According to DFT (PBEsol), a (101)-oriented surface of Co1 P1 Rh1 [#129] (9.0 Å thick layer) has a magnetic moment per atom of 0.14 Bohr magnetons per atom. At the PBEsol+SOC level, NiVO4 [C2/c] shows a magnetic moment per atom of 0.17 Bohr magnetons per atom. According to BEEF-vdW, a film with its surfaces parallel to the (010) planes of Fe1 Pd5 (with a thickness of about 11 Å) has a magnetic moment per atom of 0.82 Bohr magnetons per atom. According to hybrid DFT (HSE06), Co2 Nb1 V1 [#123] has a magnetic moment per atom of 0.84 Bohr magnetons per atom. At the EV93 level, a (112̄0)-oriented surface of Cl6 K1 Li1 Mn1 [#149] (12.5 Å thick layer) shows a magnetic moment per atom of 0.33 Bohr magnetons per atom. According to HSE12s, a film with its surfaces parallel to the (001) planes of Pd4 Pt1 Rh1 (film thickness ~13 Å, plane indexed on the ordered lattice, Ag replacing the outermost Pd atoms) has a magnetic moment per atom of 0.60 Bohr magnetons per atom. At the DFT (PBEsol) level, the (100) surface of KMnTe2 [I-4m2] (10.7 Å film) shows a magnetic moment per atom of 0.94 Bohr magnetons per atom. At the DFT (r2SCAN) level, Ge2 Mo1 O6 [#15] shows a magnetic moment per atom of 0.22 Bohr magnetons per atom. At the DFT (PBEsol) level, a (110)-oriented surface of Fe2 Mn1 Ni2 Pd1 [#123] (7.4 Å thick layer) shows a magnetic moment per atom of 1.85 Bohr magnetons per atom. At the hybrid DFT (HSE06) level, Ga1 Mg2 Mn1 N4 [#31] shows a magnetic moment per atom of 0.25 Bohr magnetons per atom. According to hybrid DFT (HSE06), the (001) surface of Fe2Al [I41/amd] (22.3 Å film) has a magnetic moment per atom of 1.77 Bohr magnetons per atom. At the DFT (r2SCAN) level, the (10-10) surface of Co5Pd [P-3m1] (4.4 Å film) shows a magnetic moment per atom of 1.65 Bohr magnetons per atom. At the DFT (r2SCAN) level, Co1 Ir1 Mo6 [#200] shows a magnetic moment per atom of 0.35 Bohr magnetons per atom. At the DFT (PBEsol) level, the (001) surface of Ta2TiO6 [P42/mnm] (8.9 Å film) shows a magnetic moment per atom of 0.00 Bohr magnetons per atom. According to r2SCAN+D3(BJ), a two-dimensional structure of Hf1 S2 Se2 V1 [#12] (1L nanosheet) has a magnetic moment per atom of 0.18 Bohr magnetons per atom. At the DFT (PBEsol) level, a (0001)-oriented surface of Co2 Ni1 Ta1 [#166] (12.3 Å thick layer) shows a magnetic moment per atom of 0.27 Bohr magnetons per atom. According to vdW-DF-C09, a (100)-oriented surface of Hf1 Ni8 [#139] (7.6 Å thick layer) has a magnetic moment per atom of 0.32 Bohr magnetons per atom. According to MGGAC, B2 C1 Rh2 U1 [#69] has a magnetic moment per atom of 0.38 Bohr magnetons per atom. At the DFT (LDA) level, B1 Fe6 Ga2 [#189] shows a magnetic moment per atom of 1.36 Bohr magnetons per atom. According to r2SCAN+rVV10, Co1 Fe2 Ni2 [#166] has a magnetic moment per atom of 1.76 Bohr magnetons per atom. According to HSE12s, a (110)-oriented surface of Fe4 Ni1 Pt1 [#47] (6.2 Å thick layer) has a magnetic moment per atom of 2.39 Bohr magnetons per atom. According to HISS, a film with its surfaces parallel to the (0001) planes of Fe7 Ni2 (film thickness ~7 Å, {111}-oriented with respect to the parent cubic axes, Ru in place of the outermost Fe) has a magnetic moment per atom of 2.29 Bohr magnetons per atom. According to hybrid DFT (HSE06), a (001)-oriented surface of Cr1 Nb1 Te5 [#11] (20.1 Å thick layer) has a magnetic moment per atom of 0.42 Bohr magnetons per atom. According to DFT (r2SCAN), the (11-20) surface of BaMnPtO6 [P312] (5.1 Å film) has a magnetic moment per atom of 0.11 Bohr magnetons per atom.